r2SCAN meta-GGA run on Mg₈Sn₈Sb₁₅P (space group No. 5) finished: Debye sound velocity = 2.25 km s⁻¹, max. P-wave velocity V_P over all directions = 4.05 km s⁻¹, speed of the slowest acoustic mode in its slowest direction = 1.62 km s⁻¹, acoustic impedance Z (polycrystal) = 17.4 MRayl, κ_min (Cahill, 300 K) = 0.40 W/(m K)
r2SCAN meta-GGA run on Mg₂ZrIn₃ (space group No. 123) finished: net spin moment = 0.00 μ_B/atom